Calculated properties

- interstitial F at the coincidence interface of Al-terminated θ-CuAl2(001) with Ta-terminated WC-type TaN(0001), most stable interstitial site, one solute atom per 1.08 nm², matched at 3:15 surface cells, rotated by 15°, TaN strained by 0.1% and -3.7%: r2SCAN (remark: not checked against measurements; an idealized interface, with no sites tried inside the TaN) solute segregation energy from a bulk interstitial position in CuAl$_{2}$ (negative for binding) -0.66 eV